Compound	Case	Functional	Remark	T_low of the atomic layer deposition window, scanned from 50 to 400 °C [°C]
Rh thermal ALD on Rh(111) (precursor: Rh(C5H4Et)(CO)2, reactant: O₂)	doses: 10 Pa for 2 s then 100 Pa for 10 s, with 5 s purges	a mean-field microkinetic model on r2SCAN+rVV10//rev-vdW-DF2 (worse than guessing on published processes)	this model missed its lab check; the model has no sink for the precursor's carbon, so any that stays limits growth; the slab's lower magnetic state isn't used	225